DFT results

Calculations on a chromium atom occupying a gallium lattice site in gallium phosphide (GaP) (charge -2, spin 5/2, about Td symmetry, nucleus: Ga with 4 P at 2.35 to 2.36 Å, 7.72 Å from the atom with the most spin, mean of 12 alike) with r²SCAN on HSE06 geometries (remark: the isotropic part lacks core polarization; in a test radical the isotropic part was over 25% off the all-electron value) yield an isotropic hf interaction constant a of ⁶⁹Ga of 3.54 MHz and a ⁶⁹Ga anisotropic hyperfine parameter b (A∥ = a + 2b) of 0.13 MHz.
Calculations on Ga-site Si impurity at the Lomer edge dislocation with As core in cubic gallium arsenide (GaAs) [F-43m] (Burgers vector 1/2⟨110⟩, line along ⟨110⟩, glide plane (001), core structure: 5/7 ring, one defect per 16.0 Å of line) with DFT-r2SCAN (remark: this method missed its lab check in Si; the clean dislocation would itself be charged; includes the potential of a charged line, which depends on the cell; the crystal between the cell's cores is strongly sheared) yield an Eb to the dislocation (q = +1, Eb > 0 attractive) of 0.23 eV.
Calculations on a C atom (bonded to 2 H, C and S) of intact adsorbed EtSH on OH-terminated m-HfO2(001) (7.6 bridging OH nm⁻²) (coverage 0.95 per nm²) with HSE06 ΔSCF on r²SCAN+rVV10 geometries (remark: not checked against measurements) yield a core-level C 1s binding-energy shift relative to C bonded to 2 H, C and S in gaseous EtSH of -0.59 eV.
Calculations on tetragonal (P42/nmc) HfO2 with C on 3.12% of the anion sites and compensating vacancies on 3.12% of the O sites (stress-free, Hf32C2O60 cell) with DFT-PBEsol (remark: the same calculation in r2SCAN+rVV10 missed its lab check; the tetragonal cell is distorted, and is tetragonal only on average) yield an energy relative to the polar o-phase (Pca2_1) of -6.7 meV per formula unit.
With r²SCAN+rVV10, we obtain for the etch step (*O)SiF3 + H2O(g) + H2O(g) → *OH + H2O(g) + SiF3(OH)(g) (H2O breaking the last Si-O back bond, with a second H2O as the proton's relay; once the site has reacted with 2 HF) on α-cristobalite SiO2(101) with 4.9 single silanols per nm² (1.63 nm² cell) a position of the slab's highest filled level prior to reaction, with the vacuum level set to zero of -8.26 eV, an E_LUMO − E_vac of the slab before reaction of -1.62 eV, a vacuum-aligned highest occupied level of the product slab, free of gaseous products of -8.16 eV and a lowest unoccupied energy level of the slab relative to vacuum after the reaction step and removal of any gaseous product of -1.52 eV.
Calculations on a shorted capacitor of wurtzite Al0.86B0.14N (0001) between N-ended NbN(111) electrodes (8 cation planes thick, ordered alloy with zigzag chains of the rarer cation, rock-salt NbN strained to fit the film, single domain, planes counted from the interface that the polarization points away from) with r²SCAN+rVV10 (remark: not checked against measurements; an electrode reconstructed; an interface reacted) yield a PDOS of cation plane 7 at the Fermi level of 0.0010 per eV per cation and a PDOS of cation plane 8 at the Fermi level of 0.0077 per eV per cation.
Calculations on a bilayer of PtSSe (S-Pt-Se from the bottom) in AbC AcB stacking (sites lettered from the bottom, anions in capitals) with DFT (LDA) (remark: not checked against measurements) yield a distance from the top atomic plane of the lower layer to the bottom atomic plane of the upper layer of 2.659 Å, a potential step (top vacuum minus bottom vacuum) of 1214.4 mV, an interlayer shear mode frequency in the rigid-layer approximation of 20.2 cm-1 and an interlayer breathing mode frequency in the rigid-layer approximation of 31.9 cm-1.
With DFT-PBEsol, we obtain for the band of the up-and-down vibration of H bonded to three Mo (mixed with the in-plane vibration of H bonded to three Mo; one mode per cell) at the reacting site before the step Me* + H* → CH4 (earlier: CH4 dissociates at a bond to H) on adsorbate-free Mo(110) (1.1 nm² cell) (remark: not checked against measurements) an IR intensity per cell with the field normal to the surface of 0.3 km/mol.
Calculations on a bilayer of α-In2Se3-type Al2Te3 (fourfold side down) sliding from AbBcA BaAcB to AbBcA CbBaC stacking (sites lettered from the bottom, anions in capitals) with DFT (LDA) (remark: not checked against measurements; rough, as the gap is nearly or fully closed; the LDA lacks long-range dispersion) yield an interlayer binding energy (in AbBcA BaAcB stacking) of 10.56 meV/Å².
Calculations on a cobalt atom occupying a germanium lattice site in rutile GeO2 (charge 0, spin 1/2, about D2h symmetry, nucleus: O with 2 Ge at 1.86 to 1.91 Å and 1 Co at 1.87 Å, 1.87 Å from the atom with the most spin, mean of 4 alike) with r²SCAN on HSE06 geometries yield a ¹⁷O NQCC of 8.30 MHz and a local spin population from Voronoi analysis of 0.019 electrons.
Calculations on an F atom (in F2S; bonded to S; F-S 1.54 Å) of reacted SF6 (split into F2S (on N) and 4 × F (on Si)) on bare β-Si3N4(0001) (coverage 0.67 per nm²) with r²SCAN ΔSCF on r²SCAN+rVV10 geometries (remark: its lab check passed, but had no case like this; the surface is metastable, as it has a lower form; other products may be lower) yield a F 1s binding energy (referenced to the vacuum level of the adsorbate-free surface, calibrated to one measured line) of 693.63 eV.
With ωB97M-V//ωB97X-D3(BJ), we obtain for the reaction of Ir(C5H7O2)(cod) with BCl3 in the gas phase to give Ir(cod)Cl and BCl2OC(CH3)(CHC(CH3)(O)) (acac: acetylacetonate, cod: 1,5-cyclooctadiene) (remark: not checked against measurements) a heat of reaction ΔH at 298 K of -27.2 kJ/mol, a Gibbs free energy change for the reaction at 100 °C and 1 bar of -35.1 kJ/mol, a Gibbs free energy change for the reaction at 200 °C and 1 bar of -37.3 kJ/mol, a Gibbs free energy change for the reaction at 300 °C and 1 bar of -39.4 kJ/mol and a Gibbs free energy change for the reaction at 400 °C and 1 bar of -41.5 kJ/mol.
Calculations on a vacant In site close to the coherent, pseudomorphic In0.5Ga0.5As/InP(001) interface (8.1 Å into the In0.5Ga0.5As from interface 1, at a site bonded to 4 As) with DFT-HSE06 (remark: one site in one model; shallow levels aren't counted; the defect moves or rebonds away from this site) yield a charge state with minimum formation energy at the In0.5Ga0.5As VBM of 3 e and a charge state with the lowest formation energy for EF at the CBM of In0.5Ga0.5As of -2 e.
With r²SCAN+rVV10, we obtain for CoCp2 adsorbed on bare NiSi(010), in the setting Pnma, whose b is the shortest axis (coverage 0.89 per nm², intact) (remark: not checked against measurements; partly dissociated, with a bond stretched by over 18%; the thin slab distorts; the surface is metastable, as it has a lower form; a bond of the surface opens) an adsorption energy, defined as E(adsorbate/surface) − E(surface) − E(free adsorbate) of -2.27 eV.
Calculations on cubic indium arsenide (InAs) [F-43m] (in uniaxial strain normal to (111), lateral lattice held) with DFT-PBEsol yield a Cauchy stress at 1.2% tensile strain of 1.19 GPa, a Cauchy stress at 3% tensile strain of 2.93 GPa, a Cauchy stress at 6% tensile strain of 5.46 GPa, a Cauchy stress at 9% tensile strain of 7.53 GPa, a Cauchy stress at 12% tensile strain of 9.04 GPa and a Cauchy stress at 15% tensile strain of 9.84 GPa.
With harmonic transition-state theory on rev-vdW-DF2, we obtain for the reaction SiH2F2* → SiH2F* + F* on Si/Ti-terminated Ti5Si3(0001) (remark: this method missed its lab check on barriers; the program warned about an electronic state; the barrier may be too low, as DFT didn't follow the whole path) a log10(kf/s⁻¹) at 200 °C of 10.5, a log10(kf/s⁻¹) at 300 °C of 11.0, a log10(kf/s⁻¹) at 400 °C of 11.3, a log10 of the reverse rate constant in s⁻¹ at 300 °C, per site at unit coverages of 1.6 and a common logarithm of the reaction probability per molecule striking the surface from the gas at 300 °C of 0.0.
With DFT-HSE06, we obtain for a palladium atom occupying a titanium lattice site in tetragonal PbTiO3 [P4mm] (remark: a further charge may be stable) a highest stable defect charge state of 0.00 e and a lowest stable net charge of -4 e.
Calculations on the reaction Sn-O + H2O → Sn-OH + H-O of one molecule with one Sn-O bond in SnO2 in the amorphous state (at one 2.05 Å bond picked for a low transition state, with the attacked Sn bonded to 5 O, and the leaving O to 3 Sn at angles of 106° and 126° to the bond, at the transition state) with r²SCAN+rVV10 (remark: a learned potential made the glass; other bonds change too; the attacked bond doesn't fully break) yield an imaginary frequency (rest of the glass fixed) of 103 cm-1, a r(Sn_attacked–O_leaving) of 2.23 Å, a Sn–O distance (attacked atom to the molecule's O) of 2.44 Å, a separation between the incoming molecule's O and the transferred H of 1.16 Å and a distance between the leaving O and the transferred H of 1.26 Å.
Calculations on Lu/Ta co-substituted rutile TiO2 (1 Lu and 1 Ta per 16 f.u., each replacing one Ti) (lowest arrangement found, stress-free, space group Cm, the ideal rutile cell's axes a ≤ b) with DFT (LDA) (remark: the same calculation in PBEsol on the r2SCAN+rVV10 structure missed its lab check; the rutile cell can't hold a distortion that may lower it) yield an a-axis high-frequency permittivity ε∞ of 7.04, a high-frequency dielectric constant along b of 7.04 and an electronic (ion-clamped) permittivity along c of 8.32.
With DFT-r2SCAN, we obtain for the (100) face of cubic barium fluoride (BaF2) [Fm-3m] (fluorite-type structure, 15.5 Å slab, relaxed in the 1×1 cell, a cut that shares one atomic plane's atoms between the two sides, with F outermost on both sides) (remark: may be a surface state) an ionization energy from the highest occupied level of 7.63 eV.
With optB88-vdW//rev-vdW-DF2, we obtain for the reaction N2* → 2 N* on Al/Cu-terminated η2-CuAl(001) (axes b < c < a) (remark: the same calculation in rev-vdW-DF2 missed its lab check) a forward activation barrier from the adsorbed reactant of 1.45 eV and an ETS − E(gas-phase reactant) of 1.21 eV.
With ωB97X-D3(BJ), we obtain for gaseous Ti(CF3)4⁻ (doublet, anion of: tetrakis(trifluoromethyl)titanium) a centre-to-ligand Ti–C distance of 2.190 Å, a smallest C–Ti–C bond angle of 103 ° and a max. bond angle C-Ti-C of 112 °.
With r²SCAN+rVV10, we obtain for the reaction Mg-O + HCl → Mg-Cl + H-O of one molecule with one Mg-O bond in MgSiO3 in the amorphous state (at one 1.88 Å bond picked for a low product, with the attacked Mg bonded to 4 O, and the leaving O to 1 Si and 2 Mg at angles of 118° and 119° to the bond) (remark: a learned potential made the glass; the molecule splits at another bond first; the attacked bond doesn't fully break) a computed Eg(Γ) of the product cell of 4.44 eV.
Calculations on a 3-atom iron cluster supported on the bare (10-10) surface of wurtzite ZnO (lowest form found, unreacted with the surface) with DFT-PBEsol (remark: the same calculation in r2SCAN+rVV10 missed its lab check; rests on an intact structure that is metastable against reacting with the surface) yield an island binding energy per atom with respect to well-separated adatoms (> 0 if bound) of 1.07 eV, a ΔE for detaching one adatom to infinite separation on the surface of 1.80 eV, a ΔE per atom relative to bulk metal of 2.03 eV and an E_bind per atom, free-atom reference (positive = stable) of 3.63 eV.
Calculations on an O atom (bonded to 1 In and 2 Ga; 3.67 Å from the defect) at an O vacancy (charge 0; the missing O was bonded to 1 In and 2 Ga; nearest metals In at 1.5 Å, Ga at 1.9 Å, In at 3.2 Å, Ga at 3.2 Å and Ga at 3.4 Å) in non-crystalline In-Ga oxide of metal composition In:Ga = 2:1 with DFT-r2SCAN (remark: not checked against measurements; a learned potential made the glass; includes a lasting rearrangement of the glass; with the core hole its sign may differ) yield an initial-state O 1s core-level shift (CLS) from the mean O binding energy in the defect-free film of -0.10 eV and an O 1s BE shift (initial state only, same atom, defective minus pristine) of -0.36 eV.
With transition-state theory on PBEsol with r²SCAN+rVV10's prefactor, we obtain for a single Cl adatom on monolayer h-BN (remark: the same calculation in r2SCAN+rVV10 missed its lab check on barriers) a jump rate per path along the easiest diffusion direction at 25 °C of 7e+08 s⁻¹, a jump rate per path along the easiest diffusion direction at 100 °C of 3.8e+09 s⁻¹, a jump rate per path along the easiest diffusion direction at 250 °C of 2.6e+10 s⁻¹ and a jump rate per path along the easiest diffusion direction at 400 °C of 7.5e+10 s⁻¹.
With r²SCAN+rVV10, we obtain for acetic acid adsorbed on bare tetragonal SrTiO3(001), SrO-ended (coverage 0.83 per nm², intact) (remark: the real surface's reconstruction is left out; at best metastable, as a reacted form is lower in r2SCAN+rVV10) a length of the shortest adsorbate-to-surface C-Sr bond of 3.05 Å, a length of the shortest adsorbate-to-surface O-Sr bond of 2.53 Å, a length of the shortest adsorbate-to-surface C-O bond of 1.37 Å, a largest change in d(C–O) from the free to the adsorbed molecule of 0.224 Å, a largest change in C-C bond length on adsorption of 0.039 Å and a largest change in d(C–H) from the free to the adsorbed molecule of 0.012 Å.
Calculations on a nitrogen atom occupying an oxygen lattice site complexed with an yttrium atom occupying a hafnium lattice site in hafnium zirconium oxide (HfZrO4) [Pc] (polar orthorhombic phase, Hf and Zr in alternate (001) planes, charge +2, on the O site with 2 Zr at 2.04 to 2.16 Å and 1 Hf at 2.13 Å, atom: Zr with 6 O at 2.09 to 2.24 Å and 1 N at 2.28 Å, 2.2 Å from the defect) with r²SCAN ΔSCF (remark: such values missed their lab check, which had only other elements) yield a Zr 3d core-level binding energy shift from the defect-free crystal of 0.18 eV, an initial-state contribution to the Zr 3d core-level shift relative to the perfect crystal of 0.23 eV and a final-state term of the Zr 3d CLS (referenced to the defect-free bulk) of -0.05 eV.
Calculations on an O atom (bonded to 3 Ga; 2.76 Å from the defect) at interstitial H (charge +1; as a hydroxyl; nearest metals Ga at 2.4 Å, Zn at 2.5 Å, Zn at 2.6 Å, Zn at 2.8 Å and Ga at 2.9 Å) in non-crystalline Ga-Zn oxide of metal composition Ga:Zn = 1:2 with DFT-r2SCAN (remark: such values missed their lab check; a learned potential made the glass; includes a lasting rearrangement of the glass) yield a NQCC C_Q for ¹⁷O of 5.60 MHz and a quadrupole asymmetry parameter η of 0.20.
With DD-r²SCAN, we obtain for a magnesium atom occupying a titanium lattice site in anatase TiO2 (net spin 2 μB at charge +2 and 1 μB at charge +1) (remark: the same atoms are lower as another defect; from an extrapolated curve; such values missed their lab check) a lattice relaxation energy in charge state +2, starting from the relaxed structure of charge state +1 of 1.25 eV and a SHR in charge state +2, from the geometry of charge state +1 of 27.
With r²SCAN+rVV10, we obtain for a ferroelectric Pca2_1 ZrO2(001) film sandwiched between Ti-terminated TiN(111) electrodes under short-circuit conditions (8 cation planes thick, rock-salt TiN strained to fit the film, abrupt single-domain model, polarization counted from cubic fluorite, with 1/2 O removed and 1/2 N added for each outermost cation at its top interface, polarized toward the top interface, planes counted from the interface that the polarization points away from) (remark: not checked against measurements) a PDOS of cation plane 7 at the Fermi level of 0.16 per eV per cation and a PDOS of cation plane 8 at the Fermi level of 0.30 per eV per cation.
Calculations on a silicon atom occupying an antimony lattice site in gallium antimonide (GaSb) (charge -1, Td symmetry, local vibrational mode: the only one, 3-fold degenerate) with DFT-r2SCAN yield a ν_harm of 354 cm-1, an ω_harm (64-site cell, 1 k-point) of 359 cm-1 and a harmonic wavenumber for ²⁸Si → ³⁰Si isotopic substitution at the Si atom of the defect of 345 cm-1.